AlLa5Sn2 (I4/mcm)
functional: DFT (r2SCAN)
states at the Fermi level per eV per atom of its element (La 5d): 0.88
states at the Fermi level per eV per atom of its element (La 4f): 0.077
states at the Fermi level per eV per atom of its element (Al 3p): 0.41
states at the Fermi level per eV per atom of its element (Sn 5s): 0.016
states at the Fermi level per eV per atom of its element (Sn 5p): 0.12